DFT results

crystal  space group  system  functional  remark  result
NbRh  Pmma, orthorhombic  (100) surface, 20.4 Å slab  HSE06  -  work function Φ 4.3 eV
FrGaP  Immm, orthorhombic  (100) surface, 3.9 Å slab  r2SCAN  -  surface formation energy 0.5 J/m2
Sc3Ni2Ga  P4/mmm  (110) surface, 4.5 Å film  MACE-MPA-0 (machine-learned potential)  -  surface formation energy 1.1 J/m2
Co3Pd5Ni2  P3m1  Ag substituting for Ni (site 1 of 2), 16.7% Ag  PBEsol  -  a-axis length 2.659 angstrom; cell parameter along the c axis 21.13 angstrom; doped-site bond distance d_avg, averaged over the 12 nearest neighbours 2.657 angstrom; relative variation of the volume per atom 1.524 %
M'-GdO₄Ta  -  Ti dopant on a Ta site, 1 out of 4  HSE06  doubtful: it includes the strain energy of another functional's geometry  substitution energy E_sub 2.9 eV
CuGaLaNi  R3m, rhombohedral  -  HSE12s  -  electronic DOS in a window of about ±0.2 eV centered on the Fermi energy 0.571 states/eV per atom; avg. Fermi velocity vF 4.783 10⁵ m/s
orthorhombic CdP₂  -  Ni dopant on a P site (site 2 of 2), 1 out of 16  TM  -  computed energy separation between the highest filled and lowest empty states 0.000 eV
AuBaScTe₃  Cmcm, orthorhombic  (110) surface, 12.5 Å slab  r2SCAN  doubtful: the cells may differ in a second way, such as a distortion that only some of them made, so their differences needn't come from the stated change  VBM depth below vacuum 4.9 eV